Simulation summary

PBEsol gives Ba3In2As3P (space group C2) (at 2 GPa) a calculated electronic band gap of 0.9 eV.
PBEsol predicts that TaMnCoAl (space group F-43m, cubic) (at 4.5 GPa) (remark: without LO-TO splitting) has an ω_max(Γ) of 349 1/cm.
LDA predicts that VIr5 (space group P4/mmm, tetragonal) (fixed VPt5 cell) has a N(E) within ~0.2 eV of EF of 0.982 states/eV per atom.
SOGGA11-X predicts that LiCa4Ga3N6 (space group Im-3m, cubic) has a calculated min. direct gap of 3.864 eV.
HSE06 predicts that ordered Mg0.2Zn0.8Se0.4Te0.6 (space group R3m, rhombohedral) has a formation energy of -0.8 eV/atom.
r2SCAN gives ordered Sc0.5In0.25Ga0.25N (space group P2/m, monoclinic) a shortest center-to-vertex distance in the Sc coordination polyhedron of 2.209 angstrom and a longest center-to-vertex distance in the Sc coordination polyhedron of 2.277 angstrom.
PET-OMat-S (machine-learned potential) predicts that RhPt2Sn (space group P4/mmm, tetragonal) (+1.2% strain applied along the [110] axis) has a lowest Γ-point phonon frequency excluding acoustic modes (imaginary reported as negative) of 87.55 1/cm.
PBEsol gives Sr2RuZnO6 (space group C2/m, monoclinic) (remark: without LO-TO splitting) an ω_max(Γ) of 737 1/cm.
r2SCAN gives BaAu2P2 (space group I4/mmm, tetragonal) a formation energy of -0.5 eV/atom.
mBEEF gives Sr2Se3 (space group I41md, tetragonal) (at 3 GPa) a calculated min. direct gap of 0.904 eV.
EAM (force field) predicts that Heusler TiCo2Al (space group Fm-3m) (+3.6% biaxial strain in the (001) plane, other dimensions held) has a lowest Γ-point phonon frequency excluding acoustic modes (imaginary reported as negative) of 144.5 1/cm.
PBEsol gives HfZrGe2O8 (space group I-4m2) (-3% biaxial strain in the (100) plane) a static dielectric constant ε0 of 14.
PBEsol predicts that BaPt3O6 (space group Cmmm, orthorhombic) has a N(E) within ~0.2 eV of EF of 0.283 states/eV per atom, a Hill-averaged shear modulus GH of 51.30 GPa, an aggregate Young's modulus Y (VRH) of 141.0 GPa, a Poisson's ratio (Voigt–Reuss–Hill average) of 0.374, a polycrystalline P-wave velocity of 4.915 km/s and a S-wave velocity of the polycrystalline material of 2.202 km/s.
PET-OMAD-S (machine-learned potential) gives Ti3Mo5 (space group P-4m2, tetragonal) a mean atomic volume of 15 Å³ per atom.
MS1 gives Ti2Si (space group I4/mcm, tetragonal) a calculated electronic band gap of 0.0 eV.
WC predicts that Co2CuAl (space group Fm-3m, cubic) has a N(E) within ~0.2 eV of EF of 1.193 states/eV per atom, a mean Fermi velocity ⟨vF⟩ of 2.099 10⁵ m/s, a near-EF spin polarization of -74.07 % and a largest local magnetic moment (spin contribution) of 0.621 μ_B.
PET-OMat-S (machine-learned potential) gives MnRhPtIn (space group F-43m) a lowest Γ-point phonon frequency excluding acoustic modes (imaginary reported as negative) of 114.8 1/cm.
PBEsol gives FeO (space group P42/mmc) (remark: not the ground state) a lowest Γ-point phonon frequency excluding acoustic modes (imaginary reported as negative) of 172.9 1/cm.
GFN1-xTB (tight binding) gives Ag2HgBr2I2 (space group P1, triclinic) (-0.75% equibiaxial strain in (010)) a mean atomic volume of 35 Å³ per atom.
r2SCAN predicts that Hf2Nb2Zn (space group I4/mmm, tetragonal) has a c-axis resistivity–mean free path product of 21.03 10⁻¹⁶ Ω m².
SCAN gives CsVN2 (space group Fd-3m, cubic) a formation energy of -1.0 eV/atom.
PBEsol predicts that Fr2MnI2Cl4 (space group I4/mmm, tetragonal) has a lowest Γ-point phonon frequency excluding acoustic modes (imaginary reported as negative) of 32.45 1/cm.
HSE12 predicts that VFeF6 (space group R-3, rhombohedral) (+1% equibiaxial strain in (0001)) has a mean atomic volume of 14 Å³ per atom.
PET-OMAD-S (machine-learned potential) gives BaMg2As2 (space group I4/mmm, tetragonal) a Hill-averaged shear modulus GH of 26.09 GPa, an aggregate Young's modulus Y (VRH) of 64.65 GPa, a second-order elastic constant C11 of 112.5 GPa, a second-order elastic constant C12 of 7.02 GPa, a second-order elastic constant C13 of 13.45 GPa and a second-order elastic constant C33 of 81.63 GPa.